compound  space group  functional  result
Al1 Ge4  R-3m  DFT-r2SCAN  magnetic moment 0.0 μB per atom
Cu5FeGa2Rh4O13  P-6m2  r2SCAN+U  calculated least direct gap 0.77 eV
half-Heusler ZrNiSi  -  DFT-r2SCAN  density 6.08 g/cm³; energy above competing phases 60 meV/atom; cohesive energy 5.88 eV/atom
Al2 Cu2 O5  P2/c  DFT-r2SCAN  largest atomic moment 0.60 μB; magnetisation 0.00 T; lead of parallel spins over the best other order -43 meV per magnetic atom